compound; symmetry; system; theory; remark; vertical optical ionization energy, hole to the valence band, initial charge state +2 [eV]
monoclinic HfO2; P21/c; Br on O's site, on the O site with 3 Hf neighbours at a mean 2.08 Å, net spin 1 μB at charge +2 and 0 μB at charge +1; r2SCAN; "it has rearranged away from the named sites; one charge is never the lowest (negative U); the host also self-traps holes; such energies were too low in their lab check"; 1.20